Computed values

Ag4CuLa5 (P4/mmm, No. 123) by r²SCAN => second-order elastic constant C11 74.3 GPa, second-order elastic constant C12 43.7 GPa, second-order elastic constant C13 45.5 GPa, second-order elastic constant C33 72.7 GPa, second-order elastic constant C44 22.2 GPa, second-order elastic constant C66 21.6 GPa